DFT results

Q: What does DFT (LDA) give for Sc5SeS5 (C2/m)?
A: The mean density of states in a window of roughly ±0.4 eV centred on EF is 0.388 states/eV per atom.

Q: What does HISS give for a sheet of SnZnS2 (P63mc) (4 layers) (remark: doubtful)?
A: The work function Φ is 3.50 eV.